Calculated properties

hybrid DFT (HSE06) predicts that an interstitial C atom close to the interface between SiO2 and 4H-SiC(1-100) (in a-SiO2, 1.0 Å from interface 2, bonded to 1 C + 3 Si for q = +2 and 1 C + 2 Si for q = -2) (remark: one site in one model; one charge is only metastable; includes a wider rearrangement of the stack; the defect moves or rebonds away from this site; not converged with the cell's size; its depth differs with its charge; this method missed its lab check) has a Fermi level above the 4H-SiC VBM at which charge states 0 and -2 have equal formation energy of 3.86 eV, a 0/-2 charge-transition level with respect to the 4H-SiC CBM, positive below it of -0.73 eV, a 0/-2 trap level above the valence band edge of amorphous SiO2 of 6.34 eV and an energy from the 0/-2 transition level up to the amorphous SiO2 CBM of 1.14 eV.